Computed values

formula  symmetry  case  theory  remark  ¹⁴N isotropic hyperfine coupling constant [MHz]  nitrogen-14 anisotropic hyperfine parameter (A∥ − a)/2 [MHz]  ¹⁴N quadrupole coupling constant e²qQ/h [MHz]  spin-up minus spin-down electron count in the atom's Voronoi cell [electrons]
BN  F-43m  C on B's site next to Mg on B's site, charge +1, spin 1/2, about Cs symmetry, nucleus: N with 3 B at 1.50 to 1.51 Å and 1 Mg at 1.83 Å, 3.02 Å from the atom with the most spin, mean of 2 alike  DD-PBE0 on HSE06 geometries  -  1.39  2.43  -3.06  0.039
beta-Si3N4  -  (Si_N–Si_N) defect complex, charge +1, spin 1/2, on the N site with 3 Si at a mean 1.73 Å and the N site with 3 Si at a mean 1.73 Å, about C3 symmetry, nucleus: N with 3 Si at 1.71 to 1.72 Å, 3.14 Å from the atom with the most spin, mean of 3 alike  DD-PBE0 on HSE06 geometries  this charge is never the stable one  -0.88  0.22  -1.88  0.000